4H-carborundum, F_C-Vac_Si complex, 4H polytype, charge +2, spin 3/2, on the hexagonal site of Si and the quasi-cubic site of C, about Cs symmetry, nucleus: C with 4 Si at 1.88 to 1.89 Å, 2.91 Å from the atom with the most spin, mean of 2 alike by r²SCAN on HSE06 geometries (remark: a state with opposed spins is lower; not HSE06's ground state; in a test radical the isotropic part was over 25% off the all-electron value) -> isotropic ¹³C hyperfine coupling a 7.35 MHz, axial ¹³C hyperfine coupling b (A∥ = a + 2b) 1.67 MHz